First-principles data

| Crystal | Symmetry | Case | Theory | Remark | Result |
|---|---|---|---|---|---|
| pristine Mo(110) | - | Zn atom (bonded to 2 C, and to 4 Mo of the surface) of intact adsorbed ZnEt2, coverage 0.89 per nm² | PBEsol ΔSCF on r²SCAN+rVV10 geometries | not checked against measurements; at best metastable, as a reacted form is lower | core-level Zn 2p3/2 binding-energy shift (relative to Zn bonded to 2 C in gaseous ZnEt2, after adding the adsorbate-free surface's work function) -2.43 eV |
| gaseous CH3OCH2CH2O | - | - | ωB97M-V//ωB97X-D3(BJ) | not checked against measurements | adiabatic electron affinity EA_ad 1.82 eV |
| wurtzite AlN | P63mc | O on N's site, charge -1, O relaxed off the site, no free-carrier scattering, 1e20 defects/cm³, averaged over directions | HSE06 (partly with r²SCAN force constants) + T-matrix and Boltzmann transport | the same calculation in r2SCAN missed its lab check on dopants that give free carriers; the defect's scattering is probably a little low | κ$_{lat}$ at 300 K with boundary scattering (L = 20 nm) 28.1 W/m·K; κ$_{lat}$ at 300 K with boundary scattering (L = 100 nm) 57.2 W/m·K; κ$_{lat}$ at 300 K with boundary scattering (L = 1000 nm) 86.1 W/m·K |
| non-crystalline In–Ga–Zn oxide with [In]:[Ga]:[Zn] = 3:2:1 | - | Ga atom (neighbours O at 1.81, 1.85, 1.90 and 1.90 Å; nearest metal In at 2.95 Å; 3.76 Å from the defect) at an O vacancy (charge +2; the missing O was bonded to 2 In and 2 Ga; nearest metals In at 2.2 Å, Ga at 2.2 Å, Ga at 2.3 Å, In at 2.4 Å and In at 3.0 Å) | r2SCAN | such values missed their lab check; a learned potential made the glass; includes a lasting rearrangement of the glass | C_Q (e²qQ/h) of ⁷¹Ga 19.1 MHz; η (EFG) 0.29 |
| hydroxylated monoclinic HfO$_{2}$(001) with 7.6 μ-OH per nm², after adsorbing 3.8 HF/nm² | - | removal of one surface atom as H2O(g), 1.05 nm² cell | rev-vdW-DF2//r²SCAN+rVV10 | not checked against measurements; an upper bound | removal energy of the most easily removed site found, with surface species providing any ligands 1.23 eV |
| SiO2 on Si(001) | - | N on Si's site with added H (charge 0; 3.5 Å into the Si from the interface; nearest its centre are H at 1.1 Å, N at 1.1 Å and Si at 2.1 Å) in a stack | PBEsol on HSE06 geometries | atoms' shifts narrowly missed their lab check; one small model of the interface | defect-induced initial-state Si 2p core-level shift for one atom 3.9 Å from the defect center -0.10 eV; defect-induced initial-state Si 2p core-level shift for one atom 4.1 Å from the defect center -0.09 eV; defect-induced Si 2p BE shift without final-state effects (one atom 4.2 Å from the defect center, lower signed value of the 2 site types there) -0.11 eV; defect-induced Si 2p BE shift without final-state effects (one atom 4.2 Å from the defect center, higher signed value of the 2 site types there) 0.00 eV; defect-induced initial-state Si 2p core-level shift for one atom 4.3 Å from the defect center -0.15 eV |
| reaction of the adsorbed tetramethylethylenediamine complex Co(tmeda)Cl$_{2}$ with adsorbed Al(CH$_{3}$)$_{2}$Cl to yield the adsorbates Co(tmeda)Cl and Al(CH$_{3}$)$_{2}$Cl$_{2}$ on CoAl(110) terminated by aluminum and cobalt | - | tmeda: tetramethylethylenediamine | rev-vdW-DF2 | this method missed its lab check; close to its periodic image, so may depend on the cell's size; only an estimate, as no saddle converged; further bonds break past the saddle | activation energy relative to the separately adsorbed reactants 0.52 eV |
| wz-Al$_{0.75}$Sc$_{0.25}$N with a cation-site B concentration of 8.33% | - | (0001) film at 0% biaxial strain, one quasi-random Al32Sc12B4N48 cell, lowest unconstrained path found for polarization reversal in 48 formula units | r2SCAN | not checked against measurements | polarisation switching barrier 56.2 meV per formula unit |
| zinc- and hafnium-codoped wurtzite AlN, with 16.7% and 16.7% of cation sites occupied, respectively | - | (0001) film at +2% biaxial strain, one quasi-random Al32Zn8Hf8N48 cell | r²SCAN+rVV10 | this method missed its lab check | thickness-mode electromechanical coupling coefficient kt² 21.3 % |
| gaseous GaMe2(PH3)⁺ | - | singlet, cation of: dimethyl(phosphine)gallium | ωB97X-D3(BJ) | - | zero-point vibrational energy (ZPVE) 2.711 eV |
| hydrogen-terminated silicon (110) surface with one H atom on each topmost Si | - | reaction PCl3 → PCl2* + Cl* (opening one of the surface's Si-Si bonds), 1.25 nm² cell, gas at 10 Pa | transition-state theory on optB88-vdW//r²SCAN+rVV10 | r2SCAN+rVV10 missed its lab check on sticking probabilities; the product can fall back, so it assumes a further step that takes 1 s; with estimated vibrations | lg(r$_{net}$ / s⁻¹) per site, competing pathways excluded, T = 150 °C -20.6; lg(r$_{net}$ / s⁻¹) per site, competing pathways excluded, T = 250 °C -16.7; lg(r$_{net}$ / s⁻¹) per site, competing pathways excluded, T = 350 °C -14.4; lg(r$_{net}$ / s⁻¹) per site, competing pathways excluded, T = 450 °C -14.0 |
| c-In$_{2}$O$_{3}$ | - | P substituting for In, in its lowest form at each charge | DD-r²SCAN | not checked against measurements | relaxation volume for q = +2, E$_{F}$ at the VBM -3.0 Å³; defect relaxation volume in charge state +2 at E$_{F}$ = E$_{CBM}$ 8.4 Å³; biaxial strain coefficient of the defect formation energy ((001) plane, tensile positive), lowest value over all orientations, charge state +2, Fermi energy at the valence-band edge -37 meV/%; upper bound over defect orientations of the formation energy change per unit tensile biaxial strain in the (001) plane, charge +2, Fermi level at VBM 76 meV/%; rate of change of the formation energy with uniaxial-stress tensile strain along [110], q = +2, Fermi energy at the valence band edge, lowest value over orientations -67 meV/%; upper limit over orientations of the formation energy vs. tensile strain slope, uniaxial stress along [110], charge +2, Fermi energy at the valence band edge 41 meV/% |
| atomic Cl adsorbed on Ni-terminated δ-Ni2Si(100) (axes b < a < c) | - | - | r²SCAN+rVV10//rev-vdW-DF2 | the same calculation in rev-vdW-DF2 missed its lab check | adsorption energy (negative values indicate binding) -3.69 eV; energy of formation from HCl(g) and H$_{2}$(g) -1.42 eV |
| m-ZrO$_{2}$ | - | complex formed by N substituting for O and Ge substituting for Zr, charge +3, at a 3-fold site of O, C1 symmetry | RPBE at r²SCAN's lattice | - | average distance between the defect N atom and 2 neighboring O atoms 1.432 Å |
| non-crystalline In–Ga–Zn oxide with [In]:[Ga]:[Zn] = 1:3:2 | - | O atom (bonded to 3 Ga; 2.92 Å from the defect) at an O vacancy holding one H (charge +1; as H on metal; the missing O was bonded to 1 In and 2 Ga; nearest metals Ga at 1.8 Å, In at 2.1 Å, Ga at 2.8 Å, Ga at 3.2 Å and Ga at 3.2 Å) | LAK on r²SCAN geometries | such values missed their lab check; a learned potential made the glass | oxygen-17 quadrupolar coupling C_Q 4.75 MHz |
| cuprite (Cu$_{2}$O) | - | Be substituting for Cu, in the growth that favours it most, with chemical potentials relative to the elements of -4.38 eV for Be and 0 eV for Cu | r²SCAN with HSE06 band edges | not checked against measurements | formation energy at the VBM for charge state +1 1.82 eV; formation energy at the VBM for charge state -1 5.25 eV; E$_{form}$ (E$_{F}$ at midgap) 2.84 eV |